Calculated properties

| Formula | Symmetry | Case | Method | Remark | Result |
|---|---|---|---|---|---|
| Ruddlesden–Popper Ba3Sn2O7 | - | holes | HSE06 + SOC | - | Seebeck coefficient at 900 K and a carrier concentration of 1e+18 cm⁻³ 859 μV/K; Seebeck coefficient at 900 K and a carrier concentration of 1e+19 cm⁻³ 661 μV/K; Seebeck coefficient at 900 K and a carrier concentration of 1e+20 cm⁻³ 463 μV/K; Seebeck coefficient at 900 K and a carrier concentration of 1e+21 cm⁻³ 267 μV/K |
| Zn3Te2Se | Cc, monoclinic | - | r2SCAN+rVV10 and r2SCAN | - | polaron-renormalised hole mass 0.52 m_e |
| BiTeCl on In2Se3-oct | - | - | r2SCAN+rVV10 with HSE06 band edges | this method failed a lab check: barrier for holes | Ev(In2Se3-oct) - Ev(BiTeCl) 0.288 eV |
| Hf3PtAu2Zn3 | P-62m | - | r²SCAN | - | Hf-site field-gradient asymmetry parameter 0.87; principal component of the electric field gradient at the platinum site 13.7 ×10²¹ V/m²; Pt-site field-gradient asymmetry parameter 0.00 |